Formula; Symmetry; Case; expt.; Functional; Remark; Result
TiSi; Cmmm; (010) surface, 10.3 Å film; -; PBEsol; -; "mean distance to the nearest neighbour 2.617 Å; distance between the film's outermost nuclei 8.368 Å; shortest distance between two atoms 2.616 Å"
monoclinic LaScSi2O7; C2, #5; neutral lanthanum self-interstitial, 33-site supercell; -; r²SCAN; -; largest shift of a host atom 1.768 Å
Bi2S3 (bismuth sulfide); -; 2D sheet; -; HSE06@PBE; -; computed band gap 2.1 eV
rhombohedral TiSi4C5; R3m, #160; neutral vacancy on the carbon sublattice (site 3 of 5), 40-site supercell; -; PBEsol; doubtful: the moment doesn't fit the electron count, so bands are partly filled on this k-mesh; "computed widest gap near the Fermi level 0.322 eV; computed gap between filled and empty levels 0.000 eV"
wurtzite boron nitride; -; -; BN (hexagonal, P63/mmc): band gap = 6.4 eV (approximate); HSE06@PBE; -; computed band gap 6.6 eV
(001)-oriented rutile hafnium oxide surface; P4_2/mnm, #136; film 4.8 angstroms in thickness; HfO2 (phase not stated): electron affinity = 2.7 eV; PBE; -; electron affinity 2.1 eV
TiNbAlC; P63mc; (11-20) surface, 4.6 Å film; -; PBE; -; surface energy 2.5 J/m2
monoclinic TiPtSe3Te; Cm, #8; 2D sheet, number of layers: 1; -; rev-vdW-DF2; doubtful; density of states within about 0.2 eV of the Fermi level 0.213 states/eV per atom
orthorhombic CoB (cobalt monoboride); Pnma, #62; -; -; PBE; doubtful: it includes the strain energy of another functional's geometry; formation energy -0.4 eV/atom
trigonal In2PSb; P3m1, #156; -; -; PET-OMAD-S+D3(BJ) (machine-learned potential); -; bulk modulus 54 GPa
(100)-oriented beta-NaFeO2-type magnesium silicon nitride surface; -; film 10.6 angstroms in thickness; -; PET-OMat-S+D3(BJ) (machine-learned potential); -; surface energy 2.3 J/m2
CdMnTe2; P-3m1; (11-20) surface, 6.2 Å film; -; revPBE; doubtful: it includes the strain energy of another functional's geometry; surface energy 0.2 J/m2